Calculated properties

compound, system, theory, remark, result
"η2-CuAl(001) (Al/Cu-terminated, axes b < c < a) with an adlayer of O atoms", 1.23 nm² surface supercell, RPBE//rev-vdW-DF2, "not checked against measurements; the surface itself rearranges; at best metastable in rev-vdW-DF2; may be far too high, as forms that rebuild the surface were set aside", "mean formation energy per adsorbate (10.6 per nm², against O2(g)) -3.38 eV"
interfacial Mg at coincident Cu(111)/w-AlN(0001) (Al-terminated), "1 solute per 0.72 nm², 13:9 surface unit cell match, twist angle 13.9°, AlN strain -2.2% and -2.2%", RPBE, "the same calculation in r2SCAN missed its lab check; an idealized interface, with no sites tried inside the AlN; the conductor would break within itself first; includes a transfer of charge that parted faces wouldn't have", Rice-Wang change in the work of separation per solute atom (negative if embrittling) (solute on the AlN fracture surface) 0.19 eV
Si, "Zn_Si–Cᵢ, total magnetic moment 1 μB for q = -1 and 0 μB for q = -2, metastable configuration at q = -1", DFT (r2SCAN), the same atoms are lower as another defect, mass-weighted displacement ΔQ between the charge states (-1/-2) 0.86 amu^½ Å; largest displacement of an atom between the charge states (-1/-2) 0.10 Å
anatase (TiO₂), "Ti-site vanadium, charge 0, spin 1/2, about Cs symmetry, nucleus: O with 2 Ti at 1.91 to 1.96 Å and 1 V at 2.00 Å, 2.0 Å from the atom with the most spin", PBEsol on HSE06 geometries, -, isotropic ¹⁷O hyperfine coupling a 3.36 MHz; axial ¹⁷O hyperfine coupling b (A∥ = a + 2b) -0.59 MHz; quadrupole coupling eQVzz/h of ¹⁷O -1.71 MHz; net spin on the atom (in its Voronoi cell) 0.001 electrons
MgO (magnesium oxide), "Au_Mg defect, charge 0, spin 1/2, about D4h symmetry, nucleus: Au with 6 O at 2.19 to 2.37 Å, part of the defect and with the most spin", hybrid DFT (HSE06), "transition-metal guests' couplings missed their lab check; the orbital term is left out, and may be large", isotropic ¹⁹⁷Au hyperfine coupling a -192 MHz; axial ¹⁹⁷Au hyperfine coupling b (A∥ = a + 2b) -24.9 MHz
4H-SiC, "Sc_Si–Cᵢ, 4H polytype, charge 0, spin 1/2, on the quasi-cubic site of Si, about Cs symmetry, nucleus: Si with 4 C at 1.83 to 1.95 Å, 4.6 Å from the atom with the most spin", hybrid DFT (HSE06), the isotropic part lacks core polarization, isotropic ²⁹Si hyperfine coupling a -14.7 MHz; axial ²⁹Si hyperfine coupling b (A∥ = a + 2b) -1.78 MHz
m-HfO₂, "S_O–Y_Hf, charge 0, spin 1/2, on the O site with 3 Hf at a mean 2.08 Å, about C1 symmetry, nucleus: Hf with 6 O at 2.05 to 2.24 Å and 1 S at 2.44 Å, 2.44 Å from the atom with the most spin", hybrid DFT (HSE06), this charge is never the stable one; the isotropic part lacks core polarization, isotropic ¹⁷⁷Hf hyperfine coupling a 6.89 MHz; axial ¹⁷⁷Hf hyperfine coupling b (A∥ = a + 2b) 2.87 MHz
Sb on Si's site near the interface of SiO2 on the polar faces of 4H-SiC, "1.3 Å into the 4H-SiC from interface 2, the C face, (000-1), of 4H-SiC against SiO2, at a site bonded to 4 C", hybrid DFT (HSE06), one site in one model; one charge is only metastable; this method missed its lab check; includes rebonding, vertical level above valence band of 4H-SiC (charge 0 to +1) 0.78 eV; relaxation energy after the vertical transition (charge 0 to +1) 2.94 eV; mass-weighted displacement ΔQ between the charge states (+1/0) 4.7 amu^½ Å